formula; space group; functional; remark; energy of mixing ΔE_mix (reference states: PbSn₃S₄ and PbSn₃Se₄, both in space group Pm) [meV atom⁻¹]
monoclinic Sn₃PbSeS₃; Cm, no. 8; LDA; doubtful: it includes the strain energy of another functional's geometry; 6.710